Computed values

DLPNO-CCSD(T)/CBS//B3LYP-D4 plus ωB97M-V/SMD solvation run on aqueous In-P scission with HF as the etching species (In(OH)2(H2O)-PH2 cluster for InP), no further explicit waters, etchant at 1 mol/L, a path on which the metal first binds the new group (remark: this method missed its lab check; includes the metal's uptake of water; the metal may hold too few waters) finished: relative Gibbs energy of the post-reaction complex (25 °C, separated reactants as zero) = 6.2 kJ mol⁻¹
r2SCAN-D4/SMD//B3LYP-D4 run on the aqueous oxidation of the Ge-Si bond of Ge(OH)2F-SiH3 (a cluster model of SiGe) by H2O2, 3 further explicit waters, etchant at 1 mol/L, multistep oxidation (remark: this method missed its lab check) finished: relative Gibbs energy of the post-reaction complex (25 °C, separated reactants as zero) = -417.1 kJ mol⁻¹
ωB97M-V/C-PCM//B3LYP-D4 run on Si-O bond breaking by H2O in the water-solvated Si(OSiH3)(OH)F-OSiH3 cluster model of SiO2, associative reaction in pure water with 3 more waters included explicitly (remark: this method missed its lab check) finished: relative Gibbs energy of the post-reaction complex (25 °C, separated reactants as zero) = 25.3 kJ mol⁻¹
ωB97M-V/SMD//B3LYP-D4 run on Ge–H bond cleavage in Ge(OH)3-H by F⁻ in aqueous solution, plus 3 explicit H2O, etchant conc. 1 M, proceeding associatively (remark: this method missed its lab check) finished: relative Gibbs energy of the post-reaction complex (25 °C, separated reactants as zero) = -3.5 kJ mol⁻¹
LC-ωPBE-D3(BJ)/SMD//B3LYP-D4 run on the aqueous cleavage of the Si-O bond of SiF3-OSi(OH)3 (a cluster model of SiO2) by NH2O⁻, 3 further explicit waters, etchant at 1 mol/L, associative path (remark: this method missed its lab check) finished: relative Gibbs energy of the post-reaction complex (25 °C, separated reactants as zero) = -79.8 kJ mol⁻¹
ωB97M-V/C-PCM//B3LYP-D4 run on aqueous cleavage of the Hf-O bond of Hf(OH)3-OZr(OH)3 (a cluster model of doped or mixed HfO2) by F⁻, 3 additional explicit waters, etchant concentration 1 mol/L, via initial coordination of the entering group to the metal (remark: this method missed its lab check; includes the metal's uptake of water; the metal may hold too few waters; forms with a further bridge, which can be much lower, were left out) finished: relative Gibbs energy of the post-reaction complex (25 °C, separated reactants as zero) = -126.3 kJ mol⁻¹
PBE0-D3(BJ)/SMD//B3LYP-D4 run on Ga–P oxidation by HO2⁻(aq) in GaP modeled as the Ga(OH)2(H2O)-PH2 cluster, 1 M etchant, +3 explicit H2O, multi-step oxidation (remark: this method missed its lab check; includes the metal's uptake of water; the metal may hold too few waters) finished: relative Gibbs energy of the post-reaction complex (25 °C, separated reactants as zero) = -384.1 kJ mol⁻¹
LC-ωPBE-D3(BJ)/SMD//B3LYP-D4 run on Si–Ge bond-breaking step for Si(OSiH3)3-GeH3 + OH⁻ in aqueous solution (cluster model of the SiGe underlying the native oxide), plus 3 explicit H2O, etchant conc. 1 M, proceeding associatively (remark: this method missed its lab check) finished: relative Gibbs energy of the post-reaction complex (25 °C, separated reactants as zero) = -108.1 kJ mol⁻¹
ωB97M-V/SMD//B3LYP-D4 run on H3O⁺-promoted hydrolysis of the Ge–O bond of the SiGe oxide model cluster Ge(OH)2F-OSiH3 in water, plus 3 explicit H2O, etchant conc. 1 M, proceeding associatively (remark: this method missed its lab check; probably too high, as the hydronium must stay beside the bond) finished: relative Gibbs energy of the post-reaction complex (25 °C, separated reactants as zero) = 47.2 kJ mol⁻¹
DLPNO-CCSD(T)/CBS//B3LYP-D4 plus ωB97M-V/SMD solvation run on wet-etch step in which aqueous OH⁻ cleaves Si(OH)3-H at the Si-H bond, plus 3 explicit H2O, etchant conc. 1 M, proceeding associatively (remark: this method missed its lab check) finished: relative Gibbs energy of the post-reaction complex (25 °C, separated reactants as zero) = -97.9 kJ mol⁻¹
r2SCAN-D4/SMD//B3LYP-D4 run on Ga–As oxidation by HO2⁻(aq) in GaAs modeled as the Ga(OH)2(H2O)-AsH2 cluster, 1 M etchant, +3 explicit H2O, multi-step oxidation (remark: this method missed its lab check; includes the metal's uptake of water; the metal may hold too few waters) finished: relative Gibbs energy of the post-reaction complex (25 °C, separated reactants as zero) = -355.8 kJ mol⁻¹
ωB97M-V/SMD//B3LYP-D4 run on aqueous cleavage of the Sn-O bond of Sn(OH)3-OZn(OH)(H2O)2 (a cluster model of an oxide of In, Ga, Zn or Sn, such as IGZO or ITO) by HF, 3 additional explicit waters, etchant concentration 1 mol/L, via initial coordination of the entering group to the metal (remark: this method missed its lab check; includes the metal's uptake of water; the metal may hold too few waters; forms with a further bridge, which can be much lower, were left out) finished: relative Gibbs energy of the post-reaction complex (25 °C, separated reactants as zero) = -90.1 kJ mol⁻¹
PBE0-D3(BJ)/SMD//B3LYP-D4 run on Si–Si bond scission by OH⁻ in water for the silicon model cluster SiF3–SiH3, plus 3 explicit H2O, etchant conc. 1 M, proceeding associatively (remark: this method missed its lab check) finished: relative Gibbs energy of the post-reaction complex (25 °C, separated reactants as zero) = -158.6 kJ mol⁻¹
ωB97M-V/C-PCM//B3LYP-D4 run on aqueous cleavage of the Si-N bond of Si(OH)3-NHSiH3 (a cluster model of silicon nitride) by NH2OH (by its O), plus 3 explicit H2O, etchant conc. 1 M, proceeding associatively (remark: this method missed its lab check) finished: relative Gibbs energy of the post-reaction complex (25 °C, separated reactants as zero) = 0.9 kJ mol⁻¹
DLPNO-CCSD(T)/CBS//B3LYP-D4 plus ωB97M-V/SMD solvation run on the aqueous cleavage of the Al-O bond of Al(OH)2(H2O)-OAl(OH)2(H2O) (a cluster model of Al2O3) by H2O2 (keeping its O-O bond), 3 further explicit waters, etchant at 1 mol/L, a path on which the metal first binds the new group (remark: this method missed its lab check; includes the metal's uptake of water; the metal may hold too few waters; forms with a further bridge, which can be much lower, were left out) finished: relative Gibbs energy of the post-reaction complex (25 °C, separated reactants as zero) = 22.4 kJ mol⁻¹
ωB97M-V/SMD//B3LYP-D4 run on the aqueous cleavage of the Si-O bond of Si(OH)F2-OSiH3 (a cluster model of SiO2) by HF with H3O⁺, 3 further explicit waters, etchant at 1 mol/L, its parts already together, associative path (remark: this method missed its lab check) finished: relative Gibbs energy of the post-reaction complex (25 °C, separated reactants as zero) = 25.5 kJ mol⁻¹
DLPNO-CCSD(T)/CBS//B3LYP-D4 plus ωB97M-V/SMD solvation run on the aqueous cleavage of the Si-N bond of Si(NHSiH3)2F-NHSiH3 (a cluster model of silicon nitride) by HF2⁻, 3 further explicit waters, etchant at 1 mol/L, associative path (remark: this method missed its lab check) finished: relative Gibbs energy of the post-reaction complex (25 °C, separated reactants as zero) = -44.7 kJ mol⁻¹
ωB97M-V/SMD//B3LYP-D4 run on acid hydrolysis of the P-O bond in PH(O)(OCH2CH3)-OCH2CH3 by aqueous H3O⁺, plus 3 explicit H2O, etchant conc. 1 M, proceeding associatively (remark: this method missed its lab check; a structure keeps a stray imaginary mode; probably too high, as the hydronium must stay beside the bond) finished: relative Gibbs energy of the post-reaction complex (25 °C, separated reactants as zero) = 16.7 kJ mol⁻¹
r2SCAN-D4/SMD//B3LYP-D4 run on the aqueous cleavage of the Si-Si bond of SiH2(OH)-Si(SiH3)(GeH3)2 (a cluster model of SiGe) by F⁻, 3 further explicit waters, etchant at 1 mol/L, associative path (remark: this method missed its lab check) finished: relative Gibbs energy of the post-reaction complex (25 °C, separated reactants as zero) = -47.4 kJ mol⁻¹
LC-ωPBE-D3(BJ)/SMD//B3LYP-D4 run on water attack facilitated by H3PO4(aq) on the SiN_x model cluster Si(NH2)3-NHSi(OH)3 with rupture of the Si–N bond, plus 3 explicit H2O, etchant conc. 1 M, proceeding associatively (remark: this method missed its lab check) finished: relative Gibbs energy of the post-reaction complex (25 °C, separated reactants as zero) = -110.3 kJ mol⁻¹
LC-ωPBE-D3(BJ)/SMD//B3LYP-D4 run on aqueous cleavage of the Si-O bond of Si(OSiH3)(OH)2-OSiH3 (a cluster model of SiO2) by water (helped by NH4⁺), plus 3 explicit H2O, etchant conc. 1 M, proceeding associatively (remark: this method missed its lab check) finished: relative Gibbs energy of the post-reaction complex (25 °C, separated reactants as zero) = 35.3 kJ mol⁻¹
LC-ωPBE-D3(BJ)/SMD//B3LYP-D4 run on H2PO4⁻-mediated hydrolysis of the Si–O linkage in the SiO2 model compound SiF3-OSiH3 under aqueous conditions, plus 3 explicit H2O, etchant conc. 1 M, proceeding associatively (remark: this method missed its lab check) finished: relative Gibbs energy of the post-reaction complex (25 °C, separated reactants as zero) = 0.4 kJ mol⁻¹
ωB97M-V/C-PCM//B3LYP-D4 run on the aqueous cleavage of the Ga-O bond of [Ga(OH)3-OSi(OH)3]⁻ (a cluster model of a silicate of Ga) by HF2⁻, 3 further explicit waters, etchant at 1 mol/L, a path on which the metal first binds the new group (remark: this method missed its lab check; continuum solvation is poor at so high a charge; includes the metal's uptake of water; the metal may hold too few waters; forms with a further bridge, which can be much lower, were left out) finished: relative Gibbs energy of the post-reaction complex (25 °C, separated reactants as zero) = 1.3 kJ mol⁻¹
PBE0-D3(BJ)/SMD//B3LYP-D4 run on OH⁻-induced splitting of Ge(OH)3-SnH3 (GeSn model cluster) at its Ge–Sn bond under aqueous conditions, plus 3 explicit H2O, etchant conc. 1 M, proceeding associatively (remark: this method missed its lab check) finished: relative Gibbs energy of the post-reaction complex (25 °C, separated reactants as zero) = 23.5 kJ mol⁻¹